Simulation summary

With r²SCAN, we obtain for HoLuO₃ (Pnma, no. 62) a ρ_calc of 9.67 g/cm^3 and an energy relative to the most stable decomposition products of 82 meV atom⁻¹. With r²SCAN, we obtain for HgAu₂O₄ (I4₁/a, no. 88) a ρ_calc of 11.81 g/cm^3, an energy relative to the most stable decomposition products of -74 meV atom⁻¹ and a cohesion energy of 2.96 eV atom⁻¹.